Simulation summary

| Compound | Method | Remark | Result |
|---|---|---|---|
| CaF2(110) [Fm-3m]/CdSe(110) [F-43m] | r²SCAN+rVV10 with HSE06 band edges | - | valence band discontinuity ΔE_v (positive if higher in CaF2) -3.63 eV; conduction band discontinuity ΔE_c (positive if higher in CaF2) 4.48 eV |
| InP(110) [F-43m]/BeTe(110) [F-43m] | r²SCAN+rVV10 | - | valence band discontinuity ΔE_v (positive if higher in InP) -0.19 eV |
| GeSe(001) [Pnma]/GaP(110) [F-43m] | r²SCAN+rVV10 with HSE06 band edges | - | valence band discontinuity ΔE_v (positive if higher in GeSe) 0.29 eV; conduction band discontinuity ΔE_c (positive if higher in GeSe) -0.60 eV |
| La2Si2O7(001) [P21/c]/FeAs2(010) [Pnnm] | r²SCAN+rVV10 with HSE06 band edges | - | valence band discontinuity ΔE_v (positive if higher in La2Si2O7) -2.87 eV; conduction band discontinuity ΔE_c (positive if higher in La2Si2O7) 2.75 eV |
| Si3Ge(210) [P-4m2] [diamond structure (310)]/RbHoO2(10-11) [R-3m] | r²SCAN+rVV10 with HSE06 band edges | 4f levels left out | valence band discontinuity ΔE_v (positive if higher in Si3Ge) 3.60 eV; conduction band discontinuity ΔE_c (positive if higher in Si3Ge) -0.64 eV |
| F-43m YNiSb(110) on Pnnm RuSb2(110) | r²SCAN+rVV10 with HSE06 band edges | - | valence band discontinuity ΔE_v (positive if higher in YNiSb) 0.35 eV; conduction band discontinuity ΔE_c (positive if higher in YNiSb) 0.23 eV |
| Ba5Ta4O15(0001) [P-3m1]/LaYO3(110) [Pnma] | r²SCAN+rVV10 with HSE06 band edges | - | valence band discontinuity ΔE_v (positive if higher in Ba5Ta4O15) -1.03 eV; conduction band discontinuity ΔE_c (positive if higher in Ba5Ta4O15) -3.04 eV |
| Mg2Ge(111) [Fm-3m]/NdS2(011) [P21/c] | r²SCAN+rVV10 with HSE06 band edges | 4f levels left out | valence band discontinuity ΔE_v (positive if higher in Mg2Ge) 1.13 eV; conduction band discontinuity ΔE_c (positive if higher in Mg2Ge) 0.54 eV |
| Immm Na2PtO2(011) on P63mc BeO(10-10) | r²SCAN+rVV10 with HSE06 band edges | - | valence band discontinuity ΔE_v (positive if higher in Na2PtO2) 3.57 eV; conduction band discontinuity ΔE_c (positive if higher in Na2PtO2) -2.83 eV |
| P212121 BaSiO3(001) on F-43m ZnS(110) | r²SCAN+rVV10 with HSE06 band edges | - | valence band discontinuity ΔE_v (positive if higher in BaSiO3) -1.94 eV; conduction band discontinuity ΔE_c (positive if higher in BaSiO3) 1.11 eV |
| I-42m Cu2HgGeS4(001) on P-3m1 BaMg2As2(0001) | r²SCAN+rVV10 with HSE06 band edges | - | valence band discontinuity ΔE_v (positive if higher in Cu2HgGeS4) -0.50 eV; conduction band discontinuity ΔE_c (positive if higher in Cu2HgGeS4) -0.99 eV |
| CuAlTe2(110) [I-42d]/CuInSe2(110) [I-42d] | r²SCAN+rVV10 with dielectric-dependent hybrid r²SCAN band edges | - | valence band discontinuity ΔE_v (positive if higher in CuAlTe2) 0.27 eV |